compound & symmetry & functional & net magnetic moment (non-collinear calculation) [μB per formula unit] \\
\hline
FeV2O4 & I41/amd & r2SCAN, by a search for non-collinear orders & 0.00 \\
KMnRhS$_{3}$ & R$\bar{3}$m & r2SCAN, by a search for non-collinear orders & 0.00 \\
CsCrF4 & P-62m & r2SCAN+U, by a search for non-collinear orders & 0.00 \\
Na$_{3}$MnGaO$_{3}$F$_{2}$ & P3m1 & r2SCAN+U, by a search for non-collinear orders & 0.00 \\
SrCaMn$_{2}$O$_{2}$S$_{2}$ & P3m1 & r2SCAN, by a search for non-collinear orders & 0.00 \\
BaLaFe3O7 & Cmm2 & r2SCAN+U, by a search for non-collinear orders & 0.00 \\
NbMnP & P-62m & r2SCAN, by a search for non-collinear orders & 0.00 \\
CdCo$_{3}$S$_{4}$ & P$\bar{4}$3m & r2SCAN, by a search for non-collinear orders & 0.00 \\